Simulation summary

Al8C3N4 (R-3m), substitutional Si on the Al site (next to 3 C), dopant: Si, 12.5% by r2SCAN meta-GGA → D(E) averaged from about 0.4 eV below to about 0.4 eV above E_F 0.121 states/eV per atom
BiPd14Zr (P4/mmm), neutral Bi antisite on the Pd site (site 2 of 5), supercell of 32 atoms by r2SCAN meta-GGA → D(E) averaged from about 0.4 eV below to about 0.4 eV above E_F 0.746 states/eV per atom
CaIn2LaNi4 (Pmm2), neutral Ni antisite on the Ca site, supercell of 32 atoms by BLYP → D(E) averaged from about 0.4 eV below to about 0.4 eV above E_F 0.789 states/eV per atom
HfZr3S6 (C2/m), Se substituting for S (site 2 of 2), 1 in 18 by DFT (PBEsol) (remark: doubtful: the cells may differ in a second way, such as a distortion that only some of them made, so their differences needn't come from the stated change) → D(E) averaged from about 0.4 eV below to about 0.4 eV above E_F 0.352 states/eV per atom
monostrontium ruthenate (Imma) by OFR2 → D(E) averaged from about 0.4 eV below to about 0.4 eV above E_F 0.412 states/eV per atom, spin polarisation near the Fermi level -40.62 %, maximum spin magnetic moment on a single atom 1.359 μB [measured: SrRuO3 (perovskite, Pnma): ordered moment 1.4 μB (for Ru, neutron diffraction)]
Sr3RhN3 (P63/m), Co substituting for Rh, 1 in 4 by PBEsol+SOC → D(E) averaged from about 0.4 eV below to about 0.4 eV above E_F 0.694 states/eV per atom, net spin magnetization integrated over the cell 0.053 μB, maximum spin magnetic moment on a single atom 0.012 μB
LaPt2Zn2 (P2/m), Ag substituting for Zn, 1 in 12 by HSE06 hybrid DFT → D(E) averaged from about 0.4 eV below to about 0.4 eV above E_F 0.381 states/eV per atom
Hf6MnPd4Ti (I4mm) by r2SCAN meta-GGA (remark: not the ground state; doubtful) → D(E) averaged from about 0.4 eV below to about 0.4 eV above E_F 0.706 states/eV per atom, spin polarisation near the Fermi level 6.90 %, maximum spin magnetic moment on a single atom 3.989 μB, formation energy referenced to the P4mm phases of Hf3TiPd2 and Hf3MnPd2 29.47 meV/atom
Hf2Zr5C7 (R-3m), neutral C vacancy (site 3 of 4), 42-atom cell by r2SCAN meta-GGA → D(E) averaged from about 0.4 eV below to about 0.4 eV above E_F 0.141 states/eV per atom
Au (Fm-3m), Y substituting for Au, 1 in 27 by HSE06 hybrid DFT → D(E) averaged from about 0.4 eV below to about 0.4 eV above E_F 0.278 states/eV per atom
MoN3Nb2 (P-6m2) by r2SCAN meta-GGA → D(E) averaged from about 0.4 eV below to about 0.4 eV above E_F 0.393 states/eV per atom
Al4Ca2CuPt3 (C222), substitutional Cd on the Al site (site 1 of 3), 1 out of 12 by DFT (PBEsol) → D(E) averaged from about 0.4 eV below to about 0.4 eV above E_F 0.481 states/eV per atom
RhPd2Cu5 (I4/mmm) by optB88-vdW → D(E) averaged from about 0.4 eV below to about 0.4 eV above E_F 0.867 states/eV per atom
Ru2Ir9Ni (P4/mmm) by DFT (PBEsol) → D(E) averaged from about 0.4 eV below to about 0.4 eV above E_F 0.979 states/eV per atom
FeInPd6 (P4/mmm) by OFR2 → D(E) averaged from about 0.4 eV below to about 0.4 eV above E_F 0.756 states/eV per atom, spin polarisation near the Fermi level -14.71 %, maximum spin magnetic moment on a single atom 3.305 μB
IrZnGa4 (I4/mcm), neutral H interstitial, 24-atom cell by HISS → D(E) averaged from about 0.4 eV below to about 0.4 eV above E_F 0.283 states/eV per atom
Ba3Ge4In2 (C2/m) by vdW-DF2 → D(E) averaged from about 0.4 eV below to about 0.4 eV above E_F 0.232 states/eV per atom
Sc2RuAl3 (P63/mmc) by DFT (PBEsol) → D(E) averaged from about 0.4 eV below to about 0.4 eV above E_F 0.640 states/eV per atom
CeFe2P2 (I4/mmm) by r2SCAN+SOC → D(E) averaged from about 0.4 eV below to about 0.4 eV above E_F 1.055 states/eV per atom
CaFe4Si4Zr (P4/mmm), substitutional Zn on the Si site (5-fold site), 1 out of 16 by r2SCAN meta-GGA (remark: doubtful: it relaxed to a cell whose proportions differ from the given one's by over 8%) → D(E) averaged from about 0.4 eV below to about 0.4 eV above E_F 0.484 states/eV per atom, spin polarisation near the Fermi level -2.61 %, net spin magnetization integrated over the cell 38.78 μB, maximum spin magnetic moment on a single atom 2.609 μB
CaF2-type cobalt disilicide, substitutional Ti on the Si site, 1 out of 16 by r2SCAN meta-GGA → D(E) averaged from about 0.4 eV below to about 0.4 eV above E_F 0.385 states/eV per atom
TaRhSi (Pnma) by r2SCAN meta-GGA (remark: doubtful: the average over energy may be far from the value at the Fermi level itself, and can even change the other way) → D(E) averaged from about 0.4 eV below to about 0.4 eV above E_F 0.298 states/eV per atom
B2CaCo3 (P6/mmm), substitutional Lu on the Ca site, 1 out of 6 by r2SCAN+SOC → D(E) averaged from about 0.4 eV below to about 0.4 eV above E_F 0.405 states/eV per atom
orthorhombic CuO2Sr, substitutional W on the Cu site, dopant: W, 12.5% by DFT-LDA → D(E) averaged from about 0.4 eV below to about 0.4 eV above E_F 0.216 states/eV per atom